Q: What does GFN1-xTB (tight binding) give for a neutral silicon vacancy (site 6 of 9) in Si9C (space group #160) (40-atom supercell)?
A: The DOS within ~0.4 eV of E_F is 0.215 states/eV per atom.

Q: What does DFT (PBE) give for a Cd3SeTe2(11-20) slab (space group #156) (6.9 Å thin film)?
A: The IP is 5.40 eV.

Task: estimate the r2SCAN meta-GGA result for substitutional barium on the lanthanum site in LaAl6 (space group #125) (on 1 of 4 sublattice sites).
Answer: DOS within ~0.4 eV of E_F 0.273 states/eV per atom

Q: What does r2SCAN meta-GGA give for W5Mo2C7 (space group #8)?
A: The DOS within ~0.4 eV of E_F is 0.160 states/eV per atom.

Task: estimate the PET-OMat-S (machine-learned potential) result for the (100) surface of PtNiSi2 (space group Pmn21) (5.2 Å film).
Answer: surface formation energy 1.46 J/m^2

Q: What does DFT (PBE) give for Lu2InAl2As (space group #38)?
A: The formation energy is -0.48 eV/atom.

Task: estimate the r2SCAN meta-GGA result for Hf2CoNi3Si4 (space group #21).
Answer: net spin moment 0.14 μB/atom

Q: What does DFT (PBEsol) give for Ca3CdN2I2 (space group #35)?
A: The theoretical density is 3.841 g/cc, the mean nearest-neighbour (NN) spacing is 2.424 Å, the lattice parameter a is 7.880 Å, the b is 7.981 Å, the unit-cell edge length c is 7.074 Å and the mean bond length at the Ca site for 2-fold coordination is 2.309 Å.

Q: What does r²SCAN+D3(BJ) give for In6Se5S (space group #8)?
A: The formation energy is -0.68 eV/atom.

Task: estimate the DFT (PBE) result for a (110)-oriented film of tungsten silicide (thickness ≈ 11 Å, Mo substituted for the outermost W).
Answer: work function φ 4.34 eV

Q: What does r2SCAN meta-GGA give for a NiZnAl4(100) slab (space group #97) (15.1 Å thin film)?
A: The surface formation energy is 1.20 J/m^2.

Task: estimate the rSCAN result for the (11-20) surface of NaYS2 (space group R-3m) (3.9 Å film) (remark: doubtful: it includes the strain energy of another functional's geometry).
Answer: surface formation energy 0.75 J/m^2